First-principles data

Compound, Symmetry, Case, Method, Remark, Result
CH on Se's site in free-standing monolayer PdSe2 (pentagonal), -, -, rev-vdW-DF2, "a lower bound, as the guest's own compounds aren't counted; not checked against measurements", "zero-charge formation energy under selenium-rich conditions, with carbon from graphite and hydrogen from H2 gas 2.78 eV; zero-charge formation energy under palladium-rich conditions, with carbon from graphite and hydrogen from H2 gas 2.59 eV"
WOF4* → WOF3* + F* on Si-terminated tetragonal WSi2(112) with 14.5 preadsorbed Si atoms/nm², -, in-plane cell area 1.24 nm², harmonic transition-state theory on r²SCAN+rVV10//rev-vdW-DF2, "the same calculation in rev-vdW-DF2 missed its lab check on clean surfaces' barriers; the search may have missed a lower arrangement of the layer; may be too fast, as any rise to the separated fragments isn't counted", log₁₀ of the surface reaction probability per collision from the gas phase at 300 °C -0.4
underdense amorphous InGaZnO4 of density 5.24 g/cm³, -, "O atom (bonded to 1 In, 1 Ga and 1 Zn; 2.32 Å from the defect) at interstitial H (charge +1; as a hydroxyl; nearest metals Zn at 2.5 Å, Zn at 2.6 Å, Ga at 3.3 Å, Zn at 3.4 Å and In at 3.4 Å)", LAK on r²SCAN geometries, such values missed their lab check; a learned potential made the glass; includes a lasting rearrangement of the glass, ¹⁷O quadrupolar coupling constant C_Q 2.21 MHz
RhAl, "Pm-3m, #221", In-for-Al substitution (InAl), r²SCAN, -, q_Bader(In) 0.68 e; μ(In) 0 Bohr magnetons; relaxation volume ΔV_rel 7.2 Å3; d_min(In-Rh) 2.65 Å; d_min(In-Al) 3.00 Å
Al(CH3CH(CH2)CH3)2Br adsorbed on Al-terminated D0₂₃-ZrAl3(110), -, -, rev-vdW-DF2, "some starts fell apart, so it may be short-lived", "zero-point energy change on adsorption (ΔZPE) -0.01 eV; q_Bader(ads) -1.02 e; adsorbate-induced work function change, one adsorbate per 2.45 nm² -0.06 eV; maximum harmonic vibrational wavenumber of the adsorbate 3000 1/cm"
zinc-blende GaSb, "F-43m, #216", "O-for-Sb substitution (OSb), total magnetic moment 0 μB for q = +1 and 1 μB for q = 0", HSE06 + one-dimensional multiphonon theory, "one charge is never the lowest (negative U); one vibration describes it poorly; from an extrapolated curve; such values missed their lab check badly, and real capture can be far faster", "hole capture cross section by direct multiphonon emission at room temperature for the defect in charge state 0 2.9e-15 cm²; hole capture cross section by direct multiphonon emission at 150 K for the defect in charge state 0 3.1e-15 cm²; hole capture cross section by direct multiphonon emission at 450 K for the defect in charge state 0 2.4e-15 cm²; hole capture coefficient Cp at room temperature by direct multiphonon capture, initial charge state 0 5.1e-08 cm³/s; local Arrhenius activation energy of the cross-section for capturing a hole at charge 0, near 300 K -0.01 eV"
one Cs atom on free-standing monolayer 1H-WSe2 with a vacancy of one W and three of its Se neighbours (cut from the upper face), -, -, rev-vdW-DF2 on r²SCAN+rVV10 geometries, not checked against measurements; the saddle is unconfirmed, "permeation barrier through the sheet from the upper side, relative to the adsorption site where the atom lands 3.99 eV; out-of-plane diffusion barrier across the sheet from the bottom side, from the landing site 3.97 eV"
a-Si:H with C_H = 10 at.% (simulation cell: H12Si108), -, "reaction Si-Si + HCl → Si-Cl + H-Si of one molecule with one Si-Si bond, one site selected for a low TS, d(Si–Si) = 2.29 Å, neighbors: 4 Si (attacked atom), 4 Si (leaving atom), angles to the bond at the leaving atom = 62°, 111°, 138°", PBE0-D3(BJ) on r²SCAN+rVV10 geometries, a learned potential made the glass, calculated E_LUMO − E_HOMO at Γ for the starting cell without the molecule 2.23 eV; calculated Γ-point band gap of the supercell in the pre-reaction complex 2.23 eV